DFT results

According to r2SCAN+rVV10, C<sub>10</sub>H<sub>10</sub>Cl<sub>6</sub>N<sub>2</sub>Os in Ibam has an E<sub>f</sub> of -0.28 eV per atom. At the DFT (r2SCAN) level, MgZrZn<sub>2</sub> in P4/mmm shows an E<sub>f</sub> of -0.22 eV per atom. At the DFT (r2SCAN) level, Sc<sub>3</sub>Rh<sub>3</sub>Ga<sub>8</sub> in Immm shows an E<sub>f</sub> of -0.69 eV per atom. At the DFT (r2SCAN) level, NaSrIrH6 in F-43m shows an E<sub>f</sub> of -0.65 eV per atom. At the r2SCAN+U level, MnNpTiO6 in P-31c shows an E<sub>f</sub> of -2.91 eV per atom. At the r2SCAN+rVV10 level, CsNiPu<sub>2</sub>Se<sub>4</sub> in Cmcm shows an E<sub>f</sub> of -1.53 eV per atom. At the r2SCAN+U level, CdPuF<sub>5</sub> in C2/c shows an E<sub>f</sub> of -3.37 eV per atom. At the DFT (r2SCAN) level, LaMgSn in Pnma shows an E<sub>f</sub> of -0.70 eV per atom. At the r2SCAN+rVV10 level, La<sub>3</sub>ScS<sub>6</sub> in P2<sub>1</sub>/m shows an E<sub>f</sub> of -2.42 eV per atom. At the r2SCAN+rVV10 level, LiAgCaI<sub>4</sub> in Imma shows an E<sub>f</sub> of -1.24 eV per atom. According to DFT (r2SCAN), Ca<sub>3</sub>Au<sub>2</sub>In<sub>9</sub> in Immm has an E<sub>f</sub> of -0.45 eV per atom. According to DFT (r2SCAN), PuAgGa in P-6m2 has an E<sub>f</sub> of -0.36 eV per atom. At the r2SCAN+rVV10 level, Cs<sub>2</sub>TlCl<sub>3</sub> in R-3c shows an E<sub>f</sub> of -1.90 eV per atom. According to DFT (r2SCAN), Cu<sub>4</sub>Au<sub>5</sub>In in P4/mmm has an E<sub>f</sub> of -0.07 eV per atom. According to r2SCAN+rVV10, LiBiSnCl6 in P-31c has an E<sub>f</sub> of -1.40 eV per atom. According to r2SCAN+rVV10, Rb<sub>2</sub>B<sub>2</sub>S<sub>5</sub> in Pnma has an E<sub>f</sub> of -0.91 eV per atom.